Computed values

[r²SCAN+rVV10] bare NiSi(010), in the setting Pnma, whose b is the shortest axis, surface Ni atom (bonded to H and 4 Si, and to Si of the adsorbate; 0.2 Å above the adsorbate-free surface's top heavy atom; one of 2 alike) beside intact adsorbed trisilylamine, coverage 0.89 per nm² (remark: the thin slab distorts; the surface is metastable, as it has a lower form; partly dissociated, with a bond stretched by over 18%; at best metastable, as a reacted form is lower): nickel–hydrogen bond length = 1.59 Å, shortest Ni-Si bond distance = 2.25 Å, longest Ni–Si bond length = 2.41 Å, r(Ni_surf–Si_ads) = 2.21 Å
[r²SCAN+rVV10] bare, unpassivated (110) NiAl, surface Ni atom (bonded to H, 6 Al and 4 Ni; 0.2 Å below the adsorbate-free surface's top heavy atom; one of 3 alike) beside reacted trisilylamine (split into H7NSi3 (on Al and Ni) and 2 × H (on Ni)), areal coverage of 1.08 per square nanometer (remark: other products may be lower): nickel–hydrogen bond length = 1.70 Å, shortest Ni-Al bond distance = 2.38 Å, longest Ni–Al bond length = 2.52 Å, shortest Ni–Ni bond length = 2.75 Å, maximum bond distance r_max(Ni–Ni) = 2.92 Å